Task: estimate the ωB97X-D3(BJ) result for gaseous SbH⁻ (doublet, anion of: antimony monohydride).
Answer: r(Sb-H) 1.726 angstrom

Task: estimate the ωB97X-D3(BJ) result for gaseous SbH2Et (name: ethyldihydridoantimony).
Answer: centre-to-ligand Sb–H distance 1.704 angstrom, centre-to-ligand Sb–C distance 2.152 angstrom, C–Sb–H angle 94 degrees and angle between two Sb–H bonds 92 degrees

Task: estimate the ωB97X-D3(BJ) result for gaseous SbH2Me⁺ (doublet, cation of: dihydrido(methyl)antimony).
Answer: centre-to-ligand Sb–H distance 1.674 angstrom, r(Sb-C) 2.106 angstrom, C–Sb–H angle 111 degrees and angle between two Sb–H bonds 107 degrees

Task: estimate the ωB97X-D3(BJ) result for gaseous SbH2Br⁻ (doublet, anion of: bromodihydridoantimony).
Answer: centre-to-ligand Sb–H distance 1.705 angstrom, r(Sb-Br) 3.092 angstrom, narrowest Br–Sb–H angle 86 degrees, maximum Br–Sb–H valence angle 87 degrees and angle between two Sb–H bonds 92 degrees